Simulation summary

r2SCAN meta-GGA predicts that CaAg2GeS4 (I-42m) has a CBM effective mass of 0.25 m_e.